Simulation summary

We ran DD-r2SCAN + one-dimensional multiphonon theory with HSE06 coupling on the vacancy–B complex (V_C–B_C) in 4H-CSi (C_k–C_k site pair, M(q = 0) = 1 μ_B, M(q = -1) = 0 μ_B) (remark: a lower electronic state was found; from an extrapolated curve; other routes probably dominate; such values missed their lab check badly, and real capture can be far faster) and found that its direct multiphonon capture cross-section at 300 K (hole capture at charge -1) is 8e-21 cm².
When the etch step (*Ge)GeCl3 → *GeCl + GeCl2(g) (GeCl2 leaving; once the site has reacted with 2 HCl) on (111)-oriented germanium in which every top surface atom carries one H atom (computational cell spanning 1.25 nm² in the surface plane) is calculated with transition-state theory on rev-vdW-DF2//r2SCAN+rVV10 (remark: r2SCAN+rVV10 missed its lab check on barriers), the log10 of the rate constant of crossing the barrier in s⁻¹ (25 °C) is 2.4, the log10 of the rate constant of crossing the barrier in s⁻¹ (250 °C) is 7.1 and the log10 of the rate constant of crossing the barrier in s⁻¹ (600 °C) is 9.7.
We ran r2SCAN+rVV10//rev-vdW-DF2 on the conversion of TiI4(g) + 2 SiCl4(g) + 6 H2(g) into TiSi2(s) + 8 HCl(g) + 4 HI(g) (remark: this method missed its lab check, putting depositions too far uphill) and found that its electronic reaction energy is 9.38 eV, its reaction free energy with each gas at 1 bar (200 °C) is 6.98 eV, its reaction free energy with each gas at 1 bar (300 °C) is 6.51 eV and its reaction free energy with each gas at 1 bar (400 °C) is 6.03 eV.
We ran binary-encounter-Bethe (BEB) theory on G0W0 levels//ωB97X-D3(BJ) on gaseous ZrCl3(SMe) (name: trichloro(methanethiolato)zirconium) (remark: not checked against measurements) and found that its peak total electron-impact ionization cross section is 21.2 Å² and its electron energy at the peak of the ionization cross section is 68 eV.
When an O atom (neighbours Ga at 1.87 Å (which has 4 O), In at 2.15 Å (6 O), In at 2.16 Å (4 O); 2.44 Å from the defect) at interstitial H (charge -1; as H on metal; nearest metals Ga at 1.8 Å, In at 1.9 Å, Ga at 2.6 Å, In at 2.8 Å and Zn at 3.5 Å) in amorphous InGaZnO4 generated with a cooling rate of 3 K/ps is calculated with HSE06 ΔSCF on r2SCAN geometries (remark: not checked against measurements; a learned potential made the glass; usually not the lowest form at this charge; includes a lasting rearrangement of the glass; without the cell's charged background, about 0.2 eV higher per unit of positive charge), the core-level O 1s binding-energy shift (relative to its element's mean in the defect-free film) is -0.65 eV.
We ran GGA-PBEsol on P diffusion along the (10-13)[1-210] symmetric tilt grain boundary in hcp Ru (remark: the same calculation in r2SCAN missed its lab check) and found that its energy of the substitutional P above the most stable state of P there is 0.00 eV, its energy of the pair of substitutional P and a vacancy on Ru sites above the most stable state of P there is 1.66 eV and its energy of the P interstitial or interstitialcy above the most stable state of P there is 0.40 eV.
When an O atom (bonded to 3 In and 1 Zn; 2.67 Å from the defect) at an O vacancy (charge 0; the missing O was bonded to 2 In, 1 Ga and 1 Zn; nearest metals Zn at 1.6 Å, Ga at 1.7 Å, In at 2.4 Å, In at 2.6 Å and In at 3.5 Å) in amorphous indium gallium zinc oxide with an atomic ratio of In:Ga:Zn = 2:3:1 is calculated with HSE06 on r2SCAN geometries (remark: such values missed their lab check; a learned potential made the glass), the quadrupole coupling C_Q of ¹⁷O is 3.32 MHz.
When an ordered monolayer of the phosphonic acid C11H26NO3P (R-PO(OH)2 → RPO3H* + ½ H2, R = 11-aminoundecyl) on pristine Au(111) is calculated with rev-vdW-DF2 (remark: not checked against measurements; without the herringbone reconstruction; a small difference, which magnifies errors), the reaction energy per added molecule (on going from 3.43 to 3.92 per nm², negative if favourable) is -1.3 eV and the reaction energy per added molecule (on going from 3.92 to 4.58 per nm², negative if favourable) is -1.8 eV.
We ran r²SCAN on a substitutional Re impurity at the Ti site (Re_Ti) in rutile (O2Ti) (total magnetic moment 0 μB for q = +3 and 1 μB for q = +2) (remark: depends on the cell's size; the host also self-traps holes; such energies were too low in their lab check) and found that its vertical emission energy if radiative (hole capture at charge +2) is 0.50 eV.
We ran RPBE on r2SCAN geometries on one impact of a neutral 50 eV Ar atom on reconstructed adsorbate-free β-Si3N4(0001) (polar angle 55° from the surface normal, flight line 0.82 Å from N 0.5 Å down from the top and 1.53 Å from Si 1.9 Å down from the top, slab temperature 0 K, taken at the force maximum on the projectile) (remark: not checked against measurements; one trajectory, not a mean) and found that its potential energy (relative to the slab at rest and the projectile far away) is 27.02 eV.
We ran ωB97M-V//ωB97X-D3(BJ) on the gas-phase ligand exchange CoCl2 + Al(C2H5)3 → Co(C2H5)Cl + Al(C2H5)2Cl (remark: not checked against measurements) and found that its reaction enthalpy at 298 K is -6.2 kJ/mol, its Gibbs energy of reaction at 100 °C and 1 bar is -15.9 kJ/mol, its Gibbs energy of reaction at 200 °C and 1 bar is -19.0 kJ/mol, its Gibbs energy of reaction at 300 °C and 1 bar is -22.0 kJ/mol and its Gibbs energy of reaction at 400 °C and 1 bar is -25.1 kJ/mol.
When crystalline AlP (F-43m) containing 6.25 Zn_Al impurities per hundred Al sites (1.5×10²¹ cm⁻³) (periodically repeated neutral dopants, lattice constants fixed at the undoped r2SCAN values, no SOC) is calculated with HSE06 on r2SCAN geometries (remark: this method missed its lab check), the optical effective mass (undoped host with as many holes in rigid bands) is 0.638 m_e and the unscreened plasma energy (undoped host with as many holes in rigid bands) is 1.81 eV.
When a single palladium adatom at an A-type step, with its square microfacet, on Cu(111) is calculated with GGA-PBEsol, the energy at the step's foot relative to the terrace is -0.887 eV.
When the reaction ZnEt2 → ZnEt* + Et* (dissociative adsorption) on bare Ag(111) surface (cell cross-section 1.15 nm² parallel to the surface) is calculated with transition-state theory on rev-vdW-DF2//r2SCAN+rVV10 (remark: r2SCAN+rVV10 missed its lab check on barriers), the log10 of the rate constant of crossing the barrier in s⁻¹ (from the adsorbed state, 400 °C) is 10.2.
When CH2 adsorbed on Si-terminated NiSi2(111) precovered with 7.8 O per nm² (1.15 nm² of surface per periodic cell) is calculated with rev-vdW-DF2 (remark: the surface itself rearranges; the layer rearranges into a lower form than its reference; an adsorbed state may be short-lived; the layer has a lower arrangement that the search missed; the search may have missed a lower arrangement of the layer; may include a further rebuilding of the surface), the net Bader charge on the adsorbate is -0.81 e, the work function change on adsorption is -0.16 eV and the highest harmonic wavenumber of the adsorbate is 3066 cm-1.
When the cleavage of the Al-O bond in Al(OH)2(H2O)-OSi(OH)3 (a model cluster for Al silicate) by aqueous HBr (via initial addition of the incoming ligand to the metal, 1 M etchant as a preformed complex, 3 added explicit waters) is calculated with r2SCAN-D4/SMD//B3LYP-D4 (remark: this method missed its lab check; the metal has fewer neighbors than in many solids, so may react far more easily than its film; the metal may hold too few waters; ωB97M-V's barriers on metals are below measured ones; forms with a further bridge, which can be much lower, were left out), the Gibbs energy barrier at 25 °C (largest rise from the reactants or any minimum reached first) is 61.9 kJ/mol and the log10 of the Eyring rate per bond in s⁻¹ (25 °C, 1 mol/L of preassociated etchant) is 1.9.
We ran HSE06 on the C–C complex (C_N–C_N) in hexagonal BN (at the measured lattice, charge -1, spin 1/2, about C2v symmetry, nucleus: N with 3 B at 1.43 to 1.46 Å, 2.54 Å from the atom with the most spin, mean of 2 alike) and found that its principal ¹⁴N hyperfine value (smallest in size) is -0.44 MHz, its principal ¹⁴N hyperfine value (middle in size) is -0.83 MHz, its principal ¹⁴N hyperfine value (largest in size) is 1.88 MHz and its core-polarization part of the isotropic ¹⁴N hyperfine coupling is -0.83 MHz.
We ran PBE0-D3(BJ)//ωB97X-D3(BJ) on gaseous Y(NMe2)2(OH) (name: bis(dimethylamido)(hydroxo)yttrium) (remark: not checked against measurements) and found that its vertical ionization energy is 7.08 eV, its adiabatic ionization energy is 6.77 eV, its vertical electron affinity is 0.23 eV, its adiabatic electron affinity is 0.45 eV and its anion vertical detachment energy is 0.65 eV.
When the fluorine-on-oxygen substitutional defect in Ga2O3 (amorphous) is calculated with r²SCAN (remark: a learned potential made the glass; not checked against measurements; a lower hop is often missed; one hop doesn't show how mobile it is), the standard deviation over sites of the lowest single-hop barrier (charge +1, F moves to another place) is 0.65 eV.
When atomic Al adsorbed on Al/Ir-terminated IrAl(110) precovered with 7.8 Cl per nm² (1.02 nm² of surface per periodic cell) is calculated with rev-vdW-DF2 (remark: this method missed its lab check on clean surfaces; the surface itself rearranges; the layer rearranges into a higher form than its reference, and a lower one may exist; an adsorbed state may be short-lived), the formation energy (against Al(s)) is 0.93 eV and the change in adsorption energy from the clean surface (positive if weaker) is 1.81 eV.
We ran transition-state theory with Eckart tunneling on PBE0-D3(BJ)//ωB97X-D3(BJ) on the gas-phase protolysis GeCl2(OH)2 + H2O → GeCl(OH)3 + HCl (remark: the same calculation in ωB97M-V missed its lab check on rates; part of the path wasn't followed, so the barrier may be higher) and found that its log10 of the rate constant in cm³ molecule⁻¹ s⁻¹ (100 °C, high-pressure limit) is -21.5, its log10 of the rate constant in cm³ molecule⁻¹ s⁻¹ (200 °C, high-pressure limit) is -20.0, its log10 of the rate constant in cm³ molecule⁻¹ s⁻¹ (300 °C, high-pressure limit) is -19.1 and its log10 of the rate constant in cm³ molecule⁻¹ s⁻¹ (400 °C, high-pressure limit) is -18.4.
When the band of the O-H stretch of OH bonded to three La (the lower in wavenumber of 2 such; one mode per cell) at the reacting site before the step O-H* + MoO2Cl2 → O-MoO2Cl* + HCl on hydroxylated h-La2O3(0001) slab carrying 10.0 OH groups per nm² (cell covering 1.2 square nanometres) is calculated with GGA-PBEsol (remark: not checked against measurements; one of several forms of this termination), the infrared intensity (per cell, field normal to the surface) is 5.5 km/mol.
We ran HISS on an oxygen vacancy close to the interface between SiO2 and the polar faces of 4H-SiC (model 3) (a-SiO2, 5.3 Å from interface 1 with the Si-terminated (0001) face of 4H-SiC, 2-Si-bonded site) (remark: one site in one model; not converged with the cell's size; the same calculation in HSE06 missed its lab check) and found that its effective correlation energy U (charge +1) is -2.12 eV.
When a substitutional Cr impurity at the Ti site (Cr_Ti) in tetragonal O3SrTi (charge +1, spin 1/2, about C1 symmetry, nucleus: Ti with 6 O at 1.83 to 2.09 Å, 3.94 Å from the atom with the most spin) is calculated with HSE06 (remark: not checked against measurements; some of the distortion may be the host's own; the sign means little, as η is near 1), the quadrupole coupling eQVzz/h of ⁴⁷Ti is -3.18 MHz and the field-gradient asymmetry η is 0.93.